DFT results

Compound  Symmetry  Method  Formation energy from the elements [eV per atom]
Bi4O4Se3  Amm2  rev-vdW-DF2  -0.9
Cu4(SO4)Te  P213  MS2  -0.6
Na2Pt(OH)6 (sodium hexahydroxyplatinate(IV))  P-3  r2SCAN+rVV10  -1.2
Ca2HfO4  Pbca  DFT-r2SCAN  -3.5
SrPd4As2  Cmmm  DFT-r2SCAN  -0.7
Ho2Pt  Pnma  DFT-r2SCAN  -1.1
CaPbTi2O6  Amm2  DFT-PBEsol  -2.8
AgMg2AlS4  I-42m  DFT-r2SCAN  -1.3
HfV2O6  Pbcn  r2SCAN+U  -2.9
Na2Sr3Pt  Cmmm  DFT-r2SCAN  -0.4
L12 MnPt3  Pm-3m  DFT-r2SCAN  -0.5
Cd5TeS4  I-4m2  r2SCAN+rVV10  -0.7
Hf3NbC4  R-3m  DFT-r2SCAN  -1.0
Ba4BiInO8  Cmmm  DFT-HSE06  -2.2
WMo2O6  P21/c  r2SCANh  -2.1
K2Cd3GeAs4  Cm  DFT-r2SCAN  -0.4